HSE06 hybrid DFT predicts that the (101) surface plane of SrZn2As2 (I4/mmm, No. 139) (11.5 Å thick) has a mean distance to the nearest neighbour of 2.647 Å, a distance between the film's outermost nuclei of 10.65 Å and a shortest distance between two atoms of 2.416 Å.
r2SCAN meta-GGA gives the (001) surface plane of Ti3MoC3 (Cmcm, No. 63) (10.7 Å thick) a mean distance to the nearest neighbour of 2.088 Å, a distance between the film's outermost nuclei of 8.868 Å and a shortest distance between two atoms of 2.049 Å.
GGA-PBEsol gives the (001) surface plane of CoAl (P213, No. 198) (4.5 Å thick) a mean distance to the nearest neighbour of 2.332 Å, a distance between the film's outermost nuclei of 3.137 Å and a shortest distance between two atoms of 2.332 Å.
r2SCAN meta-GGA gives the (010) surface plane of AuCoS2 (P2/c, No. 13) (6.6 Å thick) a mean distance to the nearest neighbour of 2.211 Å, a distance between the film's outermost nuclei of 4.972 Å and a shortest distance between two atoms of 2.118 Å.
r2SCAN meta-GGA predicts that the (10-10) surface plane of Ag5Cu4 (P31m, No. 157) (12.4 Å thick) has a mean distance to the nearest neighbour of 2.566 Å, a distance between the film's outermost nuclei of 11.23 Å and a shortest distance between two atoms of 2.402 Å.
r2SCAN meta-GGA predicts that the (111) surface plane of WAl (Fd-3m, No. 227) (10.8 Å thick) has a mean distance to the nearest neighbour of 2.612 Å, a distance between the film's outermost nuclei of 9.645 Å and a shortest distance between two atoms of 2.581 Å.
r2SCAN meta-GGA predicts that the (100) surface plane of La2Ir2Pt2P3 (I-4m2, No. 119) (8.2 Å thick) has a mean distance to the nearest neighbour of 2.502 Å, a distance between the film's outermost nuclei of 6.739 Å and a shortest distance between two atoms of 2.338 Å.
r2SCAN meta-GGA gives the (100) surface plane of Hg3STe2 (I-4m2, No. 119) (8.9 Å thick) a mean distance to the nearest neighbour of 2.649 Å, a distance between the film's outermost nuclei of 7.353 Å and a shortest distance between two atoms of 2.487 Å.
r2SCAN meta-GGA gives the (11-20) surface plane of Sn3Ge4C (P3m1, No. 156) (4.0 Å thick) a mean distance to the nearest neighbour of 2.318 Å, a distance between the film's outermost nuclei of 3.973 Å and a shortest distance between two atoms of 1.855 Å.
r2SCAN meta-GGA gives the (110) surface plane of Nb3V (Fm-3m, No. 225) (4.5 Å thick) a mean distance to the nearest neighbour of 2.585 Å, a distance between the film's outermost nuclei of 2.217 Å and a shortest distance between two atoms of 2.546 Å.
r2SCAN meta-GGA gives the (001) surface of NiTi (P21/m) (9.3 Å film) a mean distance to the nearest neighbour of 2.509 Å, a distance between the film's outermost nuclei of 7.178 Å and a shortest distance between two atoms of 2.505 Å.
GGA-PBEsol gives a (110) film of Pt3Pd2 (about 8 Å thick ({100} on the underlying cubic axes), with Au for the outermost Pd) a mean distance to the nearest neighbour of 2.717 Å, a height between the outermost atoms of 6.173 Å and a distance from a replaced site to the nearest atom of the rest of the film of 2.775 Å.